First-principles data

DFT (r2SCAN) run on CaMo3P in R-3m finished: volume per atom = 18.9 A^3/atom
DFT (r2SCAN) run on Nb4GaC3 in P63/mmc, (0001) surface plane finished: E_surf = 2.34 J m⁻²
DFT (r2SCAN) run on BaCoZnAs2 in I-4m2 finished: mass density = 6.15 g/cc, ΔE vs. competing phases = 83 meV per atom, cohesive energy per atom = 3.45 eV/atom, electronic DOS g(EF) = 0.06 per eV per atom
DFT (r2SCAN) run on NiCr2S4 in C2/m finished: ΔHf = -0.90 eV/atom
hybrid DFT (HSE06) run on Cs4(CN)I3 in Cm finished: calculated minimum direct band gap = 4.95 eV
GW (G0W0@r²SCAN) run on RbLi(NO3)2 in I-42d finished: calculated Eg = 8.15 eV
r²SCAN+rVV10 run on CdTe in Pa-3, (100) surface plane finished: valence band maximum below the vacuum level = 5.41 eV; vs expt.: CdTe (F-43m): ionisation energy 5.7 eV
DFT (r2SCAN) run on Ca2Y2O5 in Pbam finished: net magnetic moment μ = 0.00 μB per atom
DFT (r2SCAN) run on Nb4Mn6ZnAl in P-3m1 finished: lowest Γ-point optical vibrational wavenumber = 113 cm-1, frequency of the highest optical mode at q = 0 neglecting LO–TO splitting = 421 cm-1
DFT (r2SCAN) run on Al5BiP4 in P21 finished: net magnetic moment μ = 0.00 μB per atom
hybrid DFT (HSE06) run on Bi6IrO12 in R-3 finished: calculated Eg = 1.07 eV
DFT (r2SCAN) run on Y3Rh2Ge in Pnma finished: mass density = 6.88 g/cc, ΔE vs. competing phases = 66 meV per atom, cohesive energy per atom = 5.39 eV/atom, electronic DOS g(EF) = 0.56 per eV per atom
DFT (r2SCAN) run on SrY3HfN5 in P21/m finished: net magnetic moment μ = 0.00 μB per atom
hybrid DFT (HSE06) run on CuMg4V2O10 in P1 finished: calculated Eg = 2.86 eV
DFT (r2SCAN) run on CaTi2Te5 in Cm (remark: the magnetic order is undecided) finished: largest site-resolved magnetic moment = 0.43 μ_B, spontaneous magnetization = 0.01 T, absolute value of the spin polarization at EF = 14 %, ferromagnetic stabilization energy relative to the lowest competing magnetic order = 0.0 meV per magnetic atom
r²SCAN+rVV10 run on WZn3As4 in P-1 finished: mass density = 7.33 g/cc, ΔE vs. competing phases = 65 meV per atom, cohesive energy per atom = 3.32 eV/atom, electronic DOS g(EF) = 0.30 per eV per atom